Simulation summary

alpha-Al2O3 (R-3c), C on Al's site next to Si on Al's site, charge +1, spin 1/2, about C3 symmetry, nucleus: O with 4 Al at 1.84 to 1.96 Å, 2.57 Å from the atom with the most spin, mean of 3 alike / PBEsol on HSE06 geometries / a_iso(¹⁷O) -6.38 MHz / anisotropic part b of the ¹⁷O hyperfine interaction (A∥ = a_iso + 2b) -2.78 MHz / oxygen-17 quadrupole coupling constant (QCC) 2.33 MHz / atomic spin population (Voronoi partitioning) 0.019 electrons
monoclinic HfO₂ (P2₁/c), Ti substituting for Hf adjacent to an O interstitial, charge +1, spin 1/2, about C1 symmetry, nucleus: O with 1 O at 1.36 Å and 3 Hf at 2.17 to 2.75 Å, part of the defect and with the most spin / PBEsol on HSE06 geometries / a_iso(¹⁷O) -21.4 MHz / anisotropic part b of the ¹⁷O hyperfine interaction (A∥ = a_iso + 2b) -82.2 MHz / atomic spin population (Voronoi partitioning) 0.450 electrons
ordered Hf₀.₅Zr₀.₅O₂ (Pc), Al substituting for Hf adjacent to Al substituting for Zr, polar orthorhombic phase, Hf and Zr in alternate (001) planes, charge -1, spin 1/2, about C1 symmetry, nucleus: O with 2 Zr at 2.00 to 2.10 Å and 1 Hf at 2.03 Å, 2.83 Å from the atom with the most spin / PBEsol on HSE06 geometries (remark: this charge is never the stable one) / a_iso(¹⁷O) -1.59 MHz / anisotropic part b of the ¹⁷O hyperfine interaction (A∥ = a_iso + 2b) -3.54 MHz / atomic spin population (Voronoi partitioning) 0.021 electrons
A-type La₂O₃, Zr substituting for La adjacent to an O interstitial, charge +2, spin 1/2, about C1 symmetry, nucleus: O with 1 O at 1.33 Å, 1 Zr at 2.33 Å and 3 La at 2.57 to 2.97 Å, part of the defect and with the most spin / DD-PBE0 on HSE06 geometries / a_iso(¹⁷O) -43.9 MHz / anisotropic part b of the ¹⁷O hyperfine interaction (A∥ = a_iso + 2b) -86.3 MHz / atomic spin population (Voronoi partitioning) 0.468 electrons
rutile GeO₂, As substituting for Ge adjacent to H at an interstitial site, charge +1, spin 1/2, about C1 symmetry, nucleus: O with 1 H at 0.99 Å, 2 Ge at 1.95 to 1.98 Å and 1 As at 2.21 Å, 2.21 Å from the atom with the most spin / hybrid DFT (HSE06) (remark: this charge is never the stable one) / a_iso(¹⁷O) -80.7 MHz / anisotropic part b of the ¹⁷O hyperfine interaction (A∥ = a_iso + 2b) -15.3 MHz / oxygen-17 quadrupole coupling constant (QCC) 4.39 MHz / asymmetry of the EFG tensor 0.82 / atomic spin population (Voronoi partitioning) 0.089 electrons / PAW-sphere s spin population of the atom 0.009 electrons
wurtzite ZnO, Ag substituting for Zn adjacent to N substituting for O, charge -1, spin 1/2, about C3v symmetry, nucleus: O with 4 Zn at 1.95 to 1.99 Å, 3.29 Å from the atom with the most spin, mean of 6 alike / hybrid DFT (HSE06) / a_iso(¹⁷O) 1.66 MHz / anisotropic part b of the ¹⁷O hyperfine interaction (A∥ = a_iso + 2b) -0.18 MHz / oxygen-17 quadrupole coupling constant (QCC) -0.34 MHz / asymmetry of the EFG tensor 0.79 / atomic spin population (Voronoi partitioning) -0.001 electrons
α-quartz SiO2 (P3221), Ga on Si's site next to interstitial Na, charge +1, spin 1/2, about C1 symmetry, nucleus: O with 2 Si at 1.60 to 1.63 Å, 2.54 Å from the atom with the most spin / hybrid DFT (HSE06) (remark: HSE06, which gave the structure, may spread the hole too far) / a_iso(¹⁷O) -12.7 MHz / anisotropic part b of the ¹⁷O hyperfine interaction (A∥ = a_iso + 2b) -12.3 MHz / oxygen-17 quadrupole coupling constant (QCC) -4.99 MHz / asymmetry of the EFG tensor 0.26 / atomic spin population (Voronoi partitioning) 0.066 electrons / PAW-sphere s spin population of the atom 0.002 electrons
ZrSiO4 (I41/amd), La on Zr's site next to interstitial H, charge +2, spin 1, about C1 symmetry, nucleus: O with 1 Si at 1.60 Å, 1 Zr at 2.17 Å and 1 La at 2.41 Å, 2.33 Å from the atom with the most spin / DD-PBE0 on HSE06 geometries (remark: the defect's images may have set the spin's place) / a_iso(¹⁷O) -5.77 MHz / anisotropic part b of the ¹⁷O hyperfine interaction (A∥ = a_iso + 2b) -15.9 MHz / oxygen-17 quadrupole coupling constant (QCC) 4.46 MHz / atomic spin population (Voronoi partitioning) 0.179 electrons
InGaZnO₄ (P2/m), Mn substituting for Ga, Ga and Zn ordered in rows, charge -1, spin 5/2, about Cs symmetry, nucleus: O with 1 Ga at 1.84 Å, 2 Zn at 1.94 to 2.19 Å and 1 Mn at 2.07 Å, 2.07 Å from the atom with the most spin, mean of 2 alike / r2SCAN on HSE06 geometries (remark: in a test radical the isotropic part was over 25% off the all-electron value) / a_iso(¹⁷O) -10.2 MHz / anisotropic part b of the ¹⁷O hyperfine interaction (A∥ = a_iso + 2b) -0.84 MHz
m-ZrO₂, W substituting for Zr, charge -1, spin 3/2, about C1 symmetry, nucleus: O with 3 Zr at 2.13 to 2.28 Å and 1 W at 2.20 Å, 2.2 Å from the atom with the most spin / r2SCAN on HSE06 geometries (remark: in a test radical the isotropic part was over 25% off the all-electron value) / a_iso(¹⁷O) -5.42 MHz / anisotropic part b of the ¹⁷O hyperfine interaction (A∥ = a_iso + 2b) 1.40 MHz
rutile TiO₂ (P4₂/mnm), Rh substituting for Ti, charge +2, spin 3/2, about C2 symmetry, nucleus: O with 1 Rh at 1.82 Å and 2 Ti at 2.19 to 2.20 Å, 1.82 Å from the atom with the most spin, mean of 2 alike / DD-PBE0 on HSE06 geometries (remark: the ground state is unsure) / a_iso(¹⁷O) -10.1 MHz / anisotropic part b of the ¹⁷O hyperfine interaction (A∥ = a_iso + 2b) -17.4 MHz / oxygen-17 quadrupole coupling constant (QCC) 2.59 MHz / atomic spin population (Voronoi partitioning) 0.562 electrons
tetragonal rutile SnO₂, W substituting for Sn, charge +1, spin 1/2, about D2h symmetry, nucleus: O with 1 W at 1.99 Å and 2 Sn at 2.10 to 2.11 Å, 1.99 Å from the atom with the most spin, mean of 4 alike / r2SCAN on HSE06 geometries (remark: sensitive to the k-mesh; in a test radical the isotropic part was over 25% off the all-electron value) / a_iso(¹⁷O) -2.97 MHz / anisotropic part b of the ¹⁷O hyperfine interaction (A∥ = a_iso + 2b) -2.60 MHz
bixbyite In2O3 (Ia-3), N on O's site next to Zn on In's site, charge +1, spin 1/2, on the In site with 6 O at a mean 2.19 Å, about C1 symmetry, nucleus: O with 1 N at 1.37 Å, 1 Zn at 2.15 Å and 1 In at 2.49 Å, 1.37 Å from the atom with the most spin / PBEsol on HSE06 geometries / a_iso(¹⁷O) -15.4 MHz / anisotropic part b of the ¹⁷O hyperfine interaction (A∥ = a_iso + 2b) -43.2 MHz / oxygen-17 quadrupole coupling constant (QCC) -10.1 MHz / atomic spin population (Voronoi partitioning) 0.252 electrons
antiferrodistortive SrTiO₃, Os substituting for Ti, charge +1, spin 3/2, about C1 symmetry, nucleus: O with 1 Os at 1.95 Å, 1 Ti at 2.00 Å and 2 Sr at 2.69 to 2.78 Å, 1.95 Å from the atom with the most spin / DD-PBE0 on HSE06 geometries (remark: some of the distortion may be the host's own) / a_iso(¹⁷O) -1.45 MHz / anisotropic part b of the ¹⁷O hyperfine interaction (A∥ = a_iso + 2b) 3.57 MHz / oxygen-17 quadrupole coupling constant (QCC) -3.87 MHz / atomic spin population (Voronoi partitioning) 0.139 electrons
β-Ga₂O₃ (C2/m), Zn substituting for Ga adjacent to Zn substituting for Ga, charge -1, spin 1/2, on the Ga site with 4 O at a mean 1.84 Å and the Ga site with 4 O at a mean 1.84 Å, about Cs symmetry, nucleus: O with 1 Ga at 1.97 Å and 2 Zn at 1.99 Å, with the most spin / DD-PBE0 on HSE06 geometries / a_iso(¹⁷O) -63.8 MHz / anisotropic part b of the ¹⁷O hyperfine interaction (A∥ = a_iso + 2b) -128 MHz / oxygen-17 quadrupole coupling constant (QCC) -12.8 MHz / atomic spin population (Voronoi partitioning) 0.845 electrons